DFT results

## diamond cubic Si in Fd-3m, As on Si's site next to interstitial N, charge +1, spin 1/2, about C1 symmetry, nucleus: Si with 1 N at 1.74 Å and 3 Si at 2.29 to 2.63 Å, with the most spin
HSE results
remark: this charge is never the stable one
atomic spin population (Voronoi partitioning): 0.425 electrons
s-projected spin magnetization within the atom's PAW sphere: 0.022 electrons
net p-electron spin within the atom's projector augmented-wave sphere: 0.149 electrons
d-orbital spin population in the atom's PAW sphere: 0.002 electrons